DFT results

According to DFT-PBEsol, Cd2 Pb1 Se4 Zn1 (I-42m, tetragonal) has a directionally averaged hole effective mass (harmonic mean) of 0.588 m_e, a G_H of 7.46 GPa, a polycrystalline Young's modulus (Hill) of 21.29 GPa, an elastic tensor component C11 of 63.65 GPa, an elastic tensor component C12 of 46.06 GPa and an elastic tensor component C13 of 43.35 GPa.